DFT results

| Crystal | Space group | Functional | Result |
|---|---|---|---|
| monoclinic Au8In2Al | #12 | DFT (r2SCAN) | Fermi-level DOS projected onto Au 5d orbitals (per eV per Au atom) 0.081; Fermi-level DOS projected onto In 5s orbitals (per eV per In atom) 0.13; Fermi-level DOS projected onto In 5p orbitals (per eV per In atom) 0.40; Fermi-level DOS projected onto Al 3p orbitals (per eV per Al atom) 0.38 |
| orthorhombic Y6Co2Sn | #71 | DFT (r2SCAN) | ⟨V_Bader⟩(Y) 21.8 Å^3; ⟨V_Bader⟩(Co) 27.3 Å^3; ⟨V_Bader⟩(Sn) 46.3 Å^3 |